Simulation summary

## Rb2Li2Cd2Se3S (space group C2)
r2SCAN meta-GGA results
calculated band gap: 2.16 eV

## CaSn2Te3 (space group Immm), keeping the CaPb2Te3 lattice
r2SCAN meta-GGA results
calculated band gap: 0.86 eV